First-principles data

The (11-20) facet of Zn3BeTe4 (zinc beryllium telluride) [P3m1, trigonal] was studied in r²SCAN+rVV10, where its ionization energy equals 5.52 eV.
Within hybrid DFT (HSE06), SnSr3SeS3 [R3m, rhombohedral] is found to have a computed band gap of 1.70 eV.
Within DFT (r2SCAN), Bi2Mg6O9 [P-1] is found to have a shear modulus of 68 GPa and a Young's modulus of 163 GPa.
Within DFT (r2SCAN), LiSrNd3TiO8 [Cm] is found to have a formation energy of -3.35 eV per atom.
Within DFT (r2SCAN), In4Sc6Ag5Li5O20 [C2/m, monoclinic] is found to have a formation energy of -2.32 eV per atom.
Mo13S25 (molybdenum sulfide) [Pmma, orthorhombic] was studied in r²SCAN+D4, where its magnetic moment equals 0.00 μB per atom.
the IrOsSiP3(010) surface [Pm, monoclinic] was studied in DFT (r2SCAN), where its surface energy equals 1.78 J/m².
Within DFT (r2SCAN), the intermetallic Ba2Mg2Pd3Ag12(01-12) surface [R-3m, rhombohedral] is found to have a work function of 3.57 eV.
Hf9GeSi4 [I4/mcm, tetragonal] was studied in DFT (r2SCAN), where its magnetic moment equals 0.00 μB per atom.
Within DFT (r2SCAN), intermetallic LaNb2Al4 [I4/mmm, tetragonal] is found to have a formation energy of -0.40 eV per atom.
Co3SeS5 [P2_1, monoclinic] was studied in DFT (r2SCAN), where its bulk modulus equals 112 GPa.
SrCaSn [Pnma] was studied in DFT (r2SCAN), where its shear modulus equals 22 GPa and its Young's modulus equals 53 GPa.
The (12-30) surface of WIr6 [P63/m] was studied in DFT (r2SCAN), where its work function equals 5.26 eV.
Within rev-vdW-DF2, NH4Mo5S10·2NH3 [Pm, monoclinic] is found to have a density of 3.47 g/cm³, an energy above competing phases of 17 meV/atom and a states at Fermi level of 0.37 per eV per atom.
Li4MgO3 (lithium magnesium oxide) [Imm2, orthorhombic] was studied in hybrid DFT (HSE06), where its computed band gap equals 6.06 eV.
Co3NiSi8 (cobalt nickel silicide) [P4/mmm, tetragonal] was studied in DFT (r2SCAN), where its formation energy equals -0.23 eV per atom.
MgNa2SbBr [P4/nmm, tetragonal] was studied in optB86b-vdW, where its density equals 3.25 g/cm³ and its energy above competing phases equals 31 meV/atom.
Pr2CI2 [P-3m1, trigonal] was studied in rev-vdW-DF2, where its volume equals 30.1 Å³ per atom.
The (10-10) facet of Ac2Pd6Si (actinium palladium silicide) [P-3m1, trigonal] was studied in DFT (r2SCAN), where its surface energy equals 1.08 J/m².
Ca4P2O [I4/mmm, tetragonal] was studied in r²SCAN+rVV10, where its formation energy equals -1.93 eV per atom.
Within DFT (r2SCAN), MoVZn2RbO8 [R3, rhombohedral] is found to have a shear modulus of 21 GPa and a Young's modulus of 52 GPa.
Within DFT (r2SCAN), intermetallic Y6Ni23 [P3m1, trigonal] is found to have a volume of 14.1 Å³ per atom.
MoGa6Al7Sb6As7O [P1] was studied in r²SCANh, where its computed band gap equals 0.69 eV.
Within DFT (r2SCAN), Y2CrO6 (yttrium chromium oxide) [Pnma, orthorhombic] is found to have a formation energy of -3.04 eV per atom.